Relaxed structures from a DFT study of these cases:
- a regular C-C bond with added NH near the interface of SiO2 on the polar faces of 4H-SiC (model 4)
- a regular C-C bond near the interface of SiO2 on the polar faces of 4H-SiC (model 4)

They can include metastable forms and reference structures, such as a clean host or a free molecule. Learned potentials proposed many of the starting structures, and made any amorphous part.

A periodic cell (C92H9NO62Si118, charge -2), relaxed in r2SCAN:
282
Lattice="11.0972 0 0 -0.4268 11.089 0 -0.2095 -0.4619 25.8273" pbc="T T T"
C 8.885 4.12 0.642
C 10.212 9.212 0.555
C 1.646 0.391 0.711
C 9.738 1.122 0.72
C 6.713 1.916 0.687
C 0.762 3.327 0.71
C 7.178 9.961 0.691
C 4.181 10.662 0.735
C 3.769 2.573 0.829
C 5.92 4.715 0.812
C 2.947 5.532 0.777
C -0.044 6.278 0.761
C 8.045 7.031 0.793
C 5.072 7.735 0.827
C 2.183 8.556 0.76
Si 6.316 0.148 1.266
Si 8.452 2.37 1.309
Si 1.68 6.786 1.314
Si 9.769 7.518 1.32
Si 0.806 9.742 1.319
Si 8.92 10.459 1.27
Si 3.35 0.839 1.383
Si 0.35 1.606 1.354
Si 2.48 3.816 1.365
Si 10.594 4.569 1.351
Si 7.627 5.303 1.38
Si 4.644 6.005 1.373
Si 6.771 8.238 1.395
Si 5.446 3.055 1.525
Si 3.84 8.969 1.519
C 6.346 0.128 3.194
C 0.362 1.6 3.236
C 8.472 2.35 3.213
C 10.603 4.556 3.236
C 1.661 6.789 3.221
C 9.767 7.524 3.221
C 0.798 9.724 3.215
C 8.914 10.461 3.182
C 3.354 0.845 3.266
C 2.492 3.812 3.255
C 7.627 5.292 3.262
C 4.653 6.017 3.267
C 6.777 8.258 3.271
C 3.811 8.986 3.347
C 5.479 3.059 3.353
Si 1.639 0.363 3.878
Si 9.747 1.1 3.854
Si 6.784 1.826 3.896
Si 3.757 2.572 3.92
Si 0.785 3.326 3.88
Si 8.905 4.062 3.879
Si 5.926 4.802 3.92
Si 2.928 5.541 3.877
Si -0.05 6.286 3.86
Si 8.06 7.022 3.886
Si 5.086 7.741 3.927
Si 2.077 8.496 3.889
Si 10.184 9.243 3.858
Si 7.203 9.991 3.857
Si 4.23 10.727 3.901
C 9.749 1.102 5.747
C -0.061 6.283 5.746
C 10.177 9.242 5.745
C 1.643 0.362 5.758
C 6.777 1.834 5.776
C 3.769 2.578 5.786
C 0.78 3.32 5.76
C 8.901 4.057 5.763
C 5.923 4.798 5.787
C 2.927 5.541 5.759
C 8.052 7.018 5.764
C 5.067 7.754 5.793
C 2.064 8.5 5.767
C 7.197 9.981 5.753
C 4.219 10.724 5.778
Si 8.051 0.607 6.405
Si 5.064 1.353 6.419
Si 2.059 2.09 6.401
Si 10.175 2.823 6.405
Si 7.198 3.56 6.417
Si 4.207 4.306 6.399
Si 1.214 5.046 6.382
Si 9.329 5.787 6.394
Si 6.345 6.524 6.412
Si 3.351 7.265 6.401
Si 0.353 8.009 6.398
Si 8.473 8.745 6.395
Si 5.493 9.484 6.413
Si 2.501 10.226 6.402
Si 10.603 10.964 6.389
C 11.025 -0.123 8.281
C 8.042 0.607 8.304
C 5.059 1.344 8.309
C 2.06 2.097 8.286
C 10.17 2.823 8.302
C 7.194 3.56 8.309
C 4.203 4.3 8.276
C 1.209 5.044 8.267
C 9.317 5.779 8.284
C 6.328 6.52 8.295
C 3.343 7.261 8.285
C 0.351 8.007 8.288
C 8.464 8.747 8.287
C 5.483 9.485 8.306
C 2.496 10.225 8.289
Si 1.638 0.374 8.908
Si 9.747 1.095 8.945
Si 6.766 1.839 8.947
Si 3.774 2.579 8.906
Si 0.781 3.329 8.926
Si 8.903 4.059 8.94
Si 5.905 4.79 8.917
Si 2.921 5.525 8.893
Si -0.071 6.271 8.902
Si 8.035 7.017 8.908
Si 5.051 7.759 8.925
Si 2.066 8.498 8.91
Si 10.169 9.248 8.919
Si 7.193 9.974 8.945
Si 4.2 10.709 8.944
C 1.649 0.382 10.777
C 9.74 1.094 10.842
C 6.77 1.84 10.842
C 3.781 2.573 10.777
C 0.785 3.337 10.819
C 8.91 4.061 10.841
C 5.903 4.786 10.799
C 2.928 5.508 10.758
C -0.063 6.267 10.773
C 8.034 7.015 10.777
C 5.049 7.761 10.814
C 2.07 8.491 10.785
C 10.173 9.258 10.797
C 7.195 9.98 10.839
C 4.205 10.703 10.847
Si 3.354 0.871 11.436
Si 0.354 1.603 11.413
Si 5.463 3.058 11.44
Si 2.513 3.783 11.432
Si 7.608 5.289 11.421
Si 4.615 6.027 11.398
Si 1.655 6.746 11.377
Si 9.761 7.516 11.366
Si 6.766 8.255 11.434
Si 0.799 9.744 11.399
Si 6.345 0.118 11.495
Si 8.477 2.338 11.497
Si 10.615 4.574 11.507
Si 3.755 8.972 11.489
Si 8.888 10.46 11.536
C 1.695 6.689 13.211
C 9.754 7.508 13.188
C 0.85 9.795 13.245
C 3.392 1.014 13.347
C 0.336 1.606 13.274
C 2.626 3.659 13.339
C 7.569 5.28 13.305
C 4.6 6.03 13.272
C 6.776 8.251 13.328
C 6.325 0.13 13.404
C 8.449 2.367 13.419
C 5.318 3.015 13.352
C 3.748 8.97 13.43
C 10.638 4.587 13.48
C 8.881 10.441 13.505
C 3.81 2.53 13.832
Si 8.101 7.027 13.83
Si 1.653 0.412 13.871
Si 5.819 4.783 13.883
Si 2.924 5.459 13.873
Si 5.084 7.718 13.922
Si 9.751 1.103 13.982
Si 6.723 1.863 14.023
Si 0.838 3.284 13.954
Si 8.866 4.114 14.018
Si 0.01 6.471 13.997
Si 1.911 8.409 14.002
Si 10.348 9.104 14.042
Si 4.172 10.735 13.977
Si 7.132 9.954 14.057
C 0.417 7.972 15.198
N 3.951 2.413 15.257
O 1.495 0.491 15.532
O 5.658 4.906 15.526
O 2.831 5.419 15.519
O 8.377 6.989 15.458
O 10.014 1.195 15.63
O 0.82 3.038 15.614
O 5.358 7.512 15.552
O 4.202 10.552 15.619
O 6.97 1.944 15.656
H 3.113 2.081 15.712
H 4.252 3.276 15.684
O 8.617 4.358 15.656
O 6.766 9.884 15.705
Si 0.415 1.548 16.16
H 0.397 8.05 16.275
Si 8.442 5.749 16.493
Si 5.608 6.218 16.505
Si 5.429 10.194 16.604
Si 2.897 5.51 17.117
Si 6.719 1.844 17.235
O 7.028 6.01 17.319
O 9.755 5.758 17.435
O 4.306 6.272 17.486
O 6.151 0.381 17.555
O 1.445 6.099 17.558
O 5.608 2.939 17.653
O 0.528 1.475 17.757
O 4.901 9.175 17.785
O 3.208 4.116 17.904
O 8.023 1.944 18.224
Si -0.032 6.22 18.232
O -0.35 7.775 18.592
Si 4.485 3.466 18.676
Si 0.233 0.895 19.224
O 10.497 10.399 19.16
Si 4.587 9.629 19.314
O 3.923 -0.269 19.455
O 3.782 2.283 19.477
O 0.047 5.258 19.561
Si -0.016 8.966 19.627
O 5.35 4.361 19.738
O 10.12 1.795 19.837
Si 8.496 1.961 19.782
O 1.586 9.021 19.77
O 5.95 10.042 20.023
O 1.593 0.967 20.106
Si 3.212 0.978 20.183
O 2.265 6.483 20.238
O 4.038 8.383 20.21
O 7.899 3.378 20.358
Si 2.536 8.036 20.633
O 7.977 0.768 20.768
Si 1.093 5.472 20.757
Si 6.433 3.896 20.865
O 8.242 9.266 20.936
O 10.579 8.51 21.102
Si 7.069 10.353 21.101
O 1.818 4.167 21.397
O 5.808 2.594 21.59
O 8.588 6.751 21.731
O 3.648 1.086 21.753
Si 9.156 8.266 21.806
O 6.563 5.132 21.893
O 0.406 6.191 22.035
O 2.151 8.222 22.212
Si 4.575 2.162 22.521
O 6.559 10.076 22.615
Si 7.506 6.107 22.761
O 3.79 3.515 22.944
Si 2.446 4.376 22.9
Si 1.397 7.035 23.041
O 2.619 5.956 23.302
O 6.64 7.378 23.37
O 9.185 8.574 23.409
Si 6.248 8.945 23.743
O 5.208 1.543 23.883
O 8.258 5.179 23.894
O 4.639 9.033 23.939
O 7.65 2.557 24.043
O 2.969 -0.345 24.138
O 1.002 1.433 24.107
O 10.121 3.244 24.089
O 1.466 3.927 24.074
O -0.018 10.063 24.073
O 0.323 7.471 24.171
Si 10.372 8.686 24.527
Si 8.657 3.728 24.588
Si 1.475 0.005 24.689
Si 0.474 2.844 24.699
Si 6.272 2.279 24.869
Si 3.467 9.624 24.877
O 7.04 9.458 25.056
O 5.74 3.839 25.215
O 2.452 8.326 25.185
H 9.533 0.67 25.447
H 2.775 5.081 25.515
H -0.261 5.8 25.494
H 7.796 6.575 25.531
H 3.625 2.123 25.563
H 4.805 7.277 25.562

A periodic cell (C92H9NO62Si118), relaxed in r2SCAN:
282
Lattice="11.0972 0 0 -0.4268 11.089 0 -0.2095 -0.4619 25.8273" pbc="T T T"
C 8.883 4.117 0.645
C 10.212 9.21 0.553
C 1.644 0.389 0.709
C 9.736 1.119 0.717
C 6.711 1.914 0.688
C 0.761 3.326 0.71
C 7.175 9.96 0.685
C 4.179 10.662 0.741
C 3.767 2.571 0.829
C 5.919 4.712 0.81
C 2.945 5.53 0.778
C -0.045 6.275 0.76
C 8.044 7.028 0.789
C 5.069 7.733 0.825
C 2.181 8.557 0.763
Si 6.313 0.149 1.256
Si 0.349 1.604 1.343
Si 8.449 2.368 1.298
Si 10.592 4.565 1.341
Si 1.679 6.784 1.304
Si 9.768 7.516 1.308
Si 0.803 9.743 1.31
Si 8.918 10.455 1.256
Si 3.347 0.838 1.376
Si 2.478 3.814 1.356
Si 7.626 5.301 1.372
Si 4.643 6.003 1.363
Si 6.769 8.235 1.382
Si 5.443 3.053 1.516
Si 3.84 8.968 1.514
C 6.347 0.127 3.196
C 0.362 1.596 3.233
C 8.468 2.347 3.211
C 10.601 4.555 3.236
C 1.661 6.788 3.22
C 9.763 7.521 3.216
C 0.794 9.723 3.214
C 8.91 10.459 3.181
C 3.353 0.845 3.266
C 5.475 3.058 3.35
C 2.489 3.811 3.256
C 7.622 5.292 3.262
C 4.654 6.016 3.265
C 6.774 8.254 3.266
C 3.808 8.985 3.348
Si 9.748 1.102 3.838
Si -0.054 6.289 3.846
Si 10.182 9.236 3.846
Si 7.199 9.984 3.846
Si 1.641 0.361 3.866
Si 6.777 1.831 3.886
Si 3.758 2.572 3.913
Si 0.782 3.322 3.87
Si 8.901 4.06 3.872
Si 5.922 4.797 3.912
Si 2.93 5.539 3.866
Si 8.059 7.022 3.872
Si 5.083 7.741 3.916
Si 2.074 8.496 3.883
Si 4.227 10.726 3.896
C 9.747 1.102 5.737
C -0.06 6.282 5.74
C 10.18 9.241 5.739
C 7.195 9.985 5.745
C 1.643 0.364 5.755
C 6.775 1.837 5.775
C 3.773 2.576 5.787
C 0.784 3.318 5.756
C 8.902 4.055 5.76
C 5.922 4.798 5.787
C 2.928 5.54 5.755
C 8.052 7.019 5.76
C 5.07 7.753 5.789
C 2.07 8.5 5.765
C 4.22 10.724 5.778
Si 8.05 0.61 6.402
Si 5.066 1.352 6.42
Si 2.065 2.094 6.4
Si 10.178 2.822 6.393
Si 7.201 3.563 6.41
Si 4.207 4.305 6.399
Si 1.217 5.045 6.377
Si 9.331 5.783 6.383
Si 6.344 6.522 6.41
Si 3.354 7.263 6.396
Si 0.36 8.007 6.383
Si 8.472 8.751 6.378
Si 5.495 9.487 6.407
Si 2.505 10.227 6.393
Si 10.602 10.966 6.376
C -0.067 -0.116 8.267
C 8.045 0.612 8.3
C 5.068 1.349 8.318
C 2.072 2.103 8.29
C 10.177 2.821 8.295
C 7.202 3.565 8.307
C 4.212 4.3 8.284
C 1.217 5.043 8.264
C 9.325 5.784 8.275
C 6.331 6.523 8.295
C 3.351 7.259 8.285
C 0.358 8.009 8.277
C 8.464 8.753 8.27
C 5.489 9.488 8.309
C 2.505 10.227 8.285
Si 1.645 0.377 8.89
Si 9.746 1.095 8.93
Si 3.786 2.582 8.925
Si 0.784 3.331 8.917
Si 8.912 4.061 8.928
Si 5.914 4.793 8.921
Si 2.927 5.522 8.895
Si -0.061 6.272 8.886
Si 8.038 7.022 8.885
Si 5.053 7.762 8.924
Si 2.075 8.497 8.897
Si 10.17 9.253 8.885
Si 7.198 9.983 8.936
Si 4.206 10.712 8.948
Si 6.774 1.846 8.95
C 1.644 0.385 10.754
C 9.737 1.089 10.832
C 6.777 1.854 10.849
C 3.792 2.576 10.817
C 0.777 3.334 10.81
C 8.918 4.07 10.829
C 5.911 4.79 10.808
C 2.929 5.502 10.768
C -0.055 6.273 10.76
C 8.032 7.028 10.75
C 5.045 7.766 10.818
C 2.074 8.491 10.776
C 10.171 9.259 10.759
C 7.193 9.988 10.838
C 4.199 10.711 10.859
Si 9.757 7.519 11.321
Si 0.792 9.746 11.348
Si 3.335 0.872 11.447
Si 0.35 1.598 11.407
Si 2.499 3.773 11.442
Si 7.622 5.308 11.403
Si 4.62 6.028 11.406
Si 1.663 6.745 11.368
Si 6.764 8.26 11.43
Si 6.342 0.135 11.494
Si 8.492 2.349 11.487
Si 5.483 3.069 11.492
Si 10.617 4.587 11.486
Si 3.751 8.982 11.491
Si 8.9 10.447 11.508
C 9.762 7.521 13.135
C 1.708 6.683 13.216
C 0.803 9.753 13.187
C 3.261 0.942 13.345
C 0.334 1.59 13.264
C 2.509 3.647 13.34
C 7.639 5.348 13.276
C 4.603 6.034 13.279
C 6.769 8.258 13.323
C 6.336 0.164 13.396
C 8.549 2.366 13.402
C 5.64 3.132 13.412
C 10.622 4.629 13.489
C 3.727 8.997 13.464
C 8.903 10.411 13.533
Si 8.125 7.059 13.815
Si 1.583 0.339 13.857
Si 5.942 4.899 13.874
Si 2.935 5.425 13.892
Si 0.001 6.483 13.936
Si 5.071 7.731 13.938
Si 1.896 8.42 13.937
Si 10.329 9.094 13.942
Si 9.784 1.093 13.992
Si 6.869 1.875 14.028
C 3.309 2.386 14.019
Si 0.762 3.293 13.958
Si 8.875 4.14 14.016
Si 4.161 10.795 13.998
Si 7.116 9.956 14.063
N 4.654 2.639 14.403
H 2.823 2.265 14.988
C 0.367 8.014 15.162
H 4.706 3.185 15.256
O 8.438 7.02 15.433
O 1.432 0.414 15.51
O 5.749 4.979 15.509
O 2.858 5.39 15.527
O 10.009 1.165 15.636
O 0.777 3.015 15.605
O 8.611 4.389 15.641
O 5.345 7.547 15.56
O 4.217 10.663 15.638
O 7.085 1.923 15.659
O 6.751 9.878 15.693
Si 0.411 1.516 16.172
H 0.369 8.066 16.243
Si 8.47 5.785 16.489
Si 5.638 6.261 16.52
Si 5.436 10.222 16.619
Si 2.924 5.498 17.133
Si 6.77 1.852 17.235
O 7.07 6.084 17.317
O 9.806 5.768 17.389
O 5.564 2.898 17.524
O 1.47 6.111 17.534
O 4.33 6.269 17.486
O 6.234 0.38 17.569
O 0.545 1.455 17.758
O 4.887 9.193 17.771
O 3.224 4.105 17.905
Si -0.002 6.224 18.232
O 8.029 2.019 18.254
Si 4.516 3.431 18.635
O -0.329 7.778 18.579
Si 0.251 0.887 19.236
O 10.511 10.394 19.165
Si 4.591 9.618 19.32
O 3.93 -0.282 19.453
O 3.825 2.262 19.459
O 0.066 5.249 19.545
Si -0.004 8.961 19.633
O 5.437 4.309 19.661
O 10.142 1.793 19.841
Si 8.521 1.974 19.812
O 1.597 9.014 19.775
O 5.961 10.029 20.015
O 1.614 0.971 20.104
Si 3.232 0.972 20.18
O 2.27 6.473 20.235
O 4.048 8.365 20.202
O 7.95 3.384 20.42
Si 2.545 8.025 20.634
O 7.984 0.762 20.76
Si 1.101 5.459 20.755
Si 6.46 3.889 20.862
O 8.251 9.262 20.936
O 10.583 8.491 21.098
Si 7.076 10.347 21.096
O 1.825 4.156 21.398
O 5.816 2.599 21.588
O 3.662 1.085 21.749
O 8.583 6.743 21.729
Si 9.157 8.255 21.801
O 6.542 5.142 21.877
O 0.406 6.179 22.029
O 2.157 8.212 22.213
Si 4.584 2.162 22.516
O 6.559 10.073 22.611
Si 7.493 6.105 22.752
O 3.799 3.512 22.948
Si 2.454 4.369 22.899
Si 1.396 7.023 23.034
O 2.62 5.949 23.305
O 6.638 7.377 23.375
O 9.186 8.562 23.407
Si 6.25 8.944 23.738
O 5.211 1.539 23.883
O 8.239 5.174 23.893
O 7.656 2.548 24.049
O 4.642 9.032 23.95
O 2.971 -0.344 24.142
O 0.992 1.429 24.108
O 10.124 3.257 24.092
O 1.479 3.92 24.081
O -0.016 10.056 24.073
O 0.331 7.464 24.173
Si 10.375 8.678 24.515
Si 8.654 3.73 24.58
Si 1.473 0.003 24.68
Si 0.474 2.845 24.691
Si 6.273 2.275 24.862
Si 3.467 9.625 24.876
O 7.042 9.461 25.057
O 5.741 3.835 25.218
O 2.452 8.328 25.2
H 9.532 0.668 25.445
H 2.772 5.078 25.515
H -0.257 5.796 25.493
H 7.794 6.567 25.526
H 3.623 2.122 25.562
H 4.8 7.277 25.56

A periodic cell (C92H9NO62Si118, charge +1, net moment 1 μB), relaxed in r2SCAN:
282
Lattice="11.0972 0 0 -0.4268 11.089 0 -0.2095 -0.4619 25.8273" pbc="T T T"
C 8.882 4.119 0.643
C 10.212 9.211 0.554
C 1.643 0.391 0.709
C 9.736 1.121 0.717
C 6.711 1.915 0.689
C 0.76 3.327 0.71
C 7.173 9.962 0.681
C 4.178 10.664 0.741
C 3.767 2.573 0.829
C 5.919 4.714 0.809
C 2.944 5.532 0.778
C -0.046 6.277 0.761
C 8.044 7.03 0.788
C 5.068 7.734 0.825
C 2.18 8.559 0.764
Si 6.313 0.15 1.253
Si 0.349 1.606 1.341
Si 8.449 2.37 1.295
Si 10.591 4.567 1.338
Si 1.678 6.786 1.302
Si 9.767 7.518 1.306
Si 0.802 9.745 1.308
Si 8.918 10.457 1.252
Si 3.346 0.84 1.373
Si 2.476 3.815 1.353
Si 7.625 5.302 1.369
Si 4.642 6.005 1.36
Si 6.768 8.237 1.378
Si 5.443 3.055 1.514
Si 3.84 8.97 1.512
C 6.347 0.128 3.196
C 0.362 1.598 3.234
C 8.469 2.349 3.212
C 10.601 4.556 3.236
C 1.661 6.789 3.221
C 9.763 7.523 3.217
C 0.794 9.725 3.215
C 8.91 10.46 3.18
C 3.353 0.846 3.267
C 2.489 3.812 3.256
C 7.622 5.294 3.262
C 4.654 6.017 3.265
C 6.774 8.256 3.265
C 3.808 8.986 3.349
C 5.475 3.06 3.351
Si 9.748 1.103 3.834
Si -0.054 6.29 3.843
Si 10.182 9.238 3.843
Si 7.2 9.986 3.842
Si 1.641 0.362 3.863
Si 6.777 1.833 3.881
Si 3.758 2.573 3.908
Si 0.782 3.324 3.865
Si 8.902 4.062 3.868
Si 5.923 4.798 3.908
Si 2.931 5.541 3.862
Si 8.06 7.024 3.868
Si 5.084 7.743 3.912
Si 2.074 8.498 3.88
Si 4.227 10.727 3.892
C 9.748 1.103 5.739
C -0.059 6.284 5.742
C 10.181 9.243 5.741
C 7.196 9.986 5.747
C 1.644 0.366 5.757
C 6.776 1.838 5.776
C 3.773 2.578 5.789
C 0.785 3.32 5.757
C 8.903 4.057 5.761
C 5.922 4.8 5.788
C 2.929 5.542 5.756
C 8.052 7.02 5.761
C 5.071 7.755 5.79
C 2.071 8.502 5.767
C 4.22 10.726 5.78
Si 8.051 0.611 6.397
Si 5.067 1.353 6.413
Si 2.065 2.095 6.394
Si 10.178 2.824 6.387
Si 7.202 3.564 6.404
Si 4.208 4.307 6.393
Si 1.218 5.047 6.372
Si 9.333 5.785 6.378
Si 6.345 6.524 6.406
Si 3.355 7.265 6.391
Si 0.361 8.009 6.379
Si 8.473 8.752 6.375
Si 5.496 9.488 6.403
Si 2.506 10.228 6.39
Si 10.604 10.967 6.373
C -0.065 -0.114 8.271
C 8.046 0.613 8.303
C 5.069 1.35 8.32
C 2.071 2.104 8.291
C 10.178 2.822 8.296
C 7.204 3.567 8.308
C 4.213 4.302 8.285
C 1.219 5.046 8.266
C 9.327 5.785 8.276
C 6.333 6.525 8.298
C 3.353 7.261 8.287
C 0.36 8.011 8.28
C 8.467 8.754 8.274
C 5.491 9.489 8.312
C 2.506 10.229 8.289
Si 1.647 0.379 8.887
Si 9.748 1.097 8.924
Si 6.776 1.847 8.938
Si 3.784 2.584 8.911
Si 0.784 3.333 8.908
Si 8.914 4.064 8.919
Si 5.915 4.794 8.91
Si 2.928 5.526 8.888
Si -0.059 6.274 8.881
Si 8.041 7.024 8.881
Si 5.054 7.763 8.92
Si 2.077 8.499 8.894
Si 10.173 9.255 8.882
Si 7.2 9.983 8.93
Si 4.207 10.713 8.942
C 1.648 0.389 10.761
C 9.739 1.091 10.834
C 3.789 2.578 10.814
C 0.776 3.336 10.81
C 8.92 4.072 10.831
C 5.914 4.792 10.81
C 2.931 5.505 10.77
C -0.052 6.276 10.762
C 8.036 7.029 10.753
C 5.048 7.765 10.823
C 2.077 8.494 10.781
C 10.175 9.261 10.764
C 7.196 9.988 10.841
C 6.78 1.854 10.853
C 4.203 10.712 10.866
Si 9.761 7.522 11.321
Si 3.34 0.874 11.441
Si 0.352 1.601 11.404
Si 2.494 3.779 11.424
Si 7.627 5.31 11.397
Si 4.621 6.027 11.402
Si 1.665 6.749 11.368
Si 6.767 8.259 11.427
Si 0.797 9.748 11.351
Si 6.347 0.13 11.486
Si 8.498 2.353 11.474
Si 5.479 3.07 11.45
Si 10.619 4.591 11.48
Si 3.753 8.98 11.488
Si 8.904 10.447 11.504
C 9.769 7.525 13.139
C 1.712 6.687 13.22
C 0.815 9.761 13.195
C 0.335 1.595 13.266
C 2.483 3.656 13.331
C 7.648 5.345 13.277
C 4.613 6.011 13.281
C 6.773 8.253 13.325
C 6.343 0.163 13.396
C 3.279 0.955 13.359
C 8.555 2.377 13.4
C 5.62 3.116 13.408
C 10.623 4.636 13.492
C 3.733 8.988 13.475
C 8.906 10.41 13.538
Si 8.135 7.065 13.823
Si 1.584 0.345 13.871
Si 5.974 4.929 13.904
Si 2.929 5.437 13.901
Si 0.006 6.489 13.944
Si 5.082 7.721 13.945
Si 1.897 8.421 13.948
Si 9.795 1.085 13.997
Si 6.93 1.833 14.038
C 3.27 2.42 14.003
Si 0.741 3.297 13.967
Si 8.887 4.15 14.026
Si 10.336 9.097 13.95
Si 4.17 10.771 14.002
Si 7.126 9.943 14.068
N 4.596 2.819 14.309
H 2.832 2.304 14.994
C 0.371 8.017 15.169
H 4.798 2.996 15.295
O 8.441 7.012 15.439
O 1.439 0.431 15.52
O 5.758 4.963 15.527
O 2.868 5.378 15.53
O 10.008 1.173 15.638
O 0.778 3.019 15.61
O 8.602 4.383 15.644
O 5.356 7.527 15.563
O 4.241 10.719 15.643
O 7.021 1.923 15.662
O 6.744 9.868 15.69
Si 0.409 1.524 16.191
H 0.37 8.065 16.251
Si 8.477 5.78 16.503
Si 5.641 6.253 16.542
Si 5.442 10.222 16.634
Si 2.918 5.495 17.143
Si 6.759 1.85 17.261
O 7.075 6.077 17.327
O 9.816 5.753 17.386
O 5.506 2.856 17.494
O 1.465 6.109 17.525
O 4.328 6.263 17.492
O 6.278 0.361 17.588
O 0.538 1.46 17.771
O 4.862 9.193 17.76
O 3.213 4.099 17.905
Si -0.001 6.218 18.243
O 8.016 2.068 18.256
Si 4.497 3.415 18.642
O -0.334 7.771 18.574
Si 0.244 0.875 19.249
O 10.505 10.384 19.156
Si 4.587 9.601 19.326
O 3.945 -0.282 19.467
O 3.8 2.255 19.467
O 0.065 5.236 19.546
O 5.455 4.285 19.633
Si -0.007 8.954 19.633
O 10.129 1.779 19.844
Si 8.513 1.981 19.823
O 1.595 9.01 19.765
O 5.979 9.976 19.994
O 1.608 0.951 20.112
Si 3.225 0.96 20.197
O 2.257 6.466 20.226
O 4.038 8.347 20.194
O 7.953 3.387 20.439
Si 2.535 8.016 20.632
O 7.945 0.761 20.734
Si 1.096 5.449 20.763
Si 6.457 3.888 20.866
O 8.275 9.285 20.941
O -0.51 8.476 21.095
Si 7.072 10.337 21.088
O 1.828 4.15 21.401
O 5.803 2.6 21.582
O 8.569 6.75 21.72
O 3.656 1.08 21.761
Si 9.159 8.255 21.803
O 6.527 5.15 21.867
O 0.402 6.17 22.035
O 2.149 8.207 22.208
Si 4.581 2.16 22.524
O 6.547 10.067 22.599
Si 7.483 6.108 22.748
Si 2.454 4.368 22.905
O 3.798 3.509 22.957
Si 1.394 7.019 23.036
O 2.621 5.95 23.302
O 6.631 7.378 23.375
O 9.187 8.555 23.408
Si 6.243 8.945 23.735
O 5.213 1.535 23.885
O 8.23 5.173 23.884
O 4.636 9.033 23.948
O 7.655 2.547 24.047
O 2.969 -0.341 24.142
O 0.988 1.431 24.107
O 10.122 3.261 24.09
O 1.476 3.925 24.085
O -0.018 10.056 24.072
O 0.331 7.462 24.176
Si 10.376 8.677 24.516
Si 8.652 3.732 24.575
Si 1.47 0.004 24.679
Si 0.471 2.846 24.69
Si 6.275 2.274 24.863
Si 3.464 9.627 24.875
O 7.037 9.466 25.052
O 5.742 3.834 25.218
O 2.451 8.33 25.202
H 9.533 0.671 25.444
H 2.771 5.08 25.515
H -0.258 5.797 25.493
H 7.795 6.568 25.525
H 3.623 2.123 25.562
H 4.798 7.278 25.56
